Calculated properties

Formula	Space group	Case	Method	Remark	Isotropic ²⁹Si hyperfine coupling a [MHz]	Axial ²⁹Si hyperfine coupling b (A∥ = a + 2b) [MHz]
diamond cubic elemental silicon	Fd3̄m	substitutional C adjacent to a vacancy (CSi–VSi), charge +1, spin 1/2, about C3v symmetry, nucleus: Si with 4 Si at 2.35 to 2.38 Å, 3.4 Å from the atom with the most spin, mean of 3 alike	PBEsol on HSE06 geometries	sensitive to the k-mesh; the isotropic part lacks core polarization	-22.9	-5.22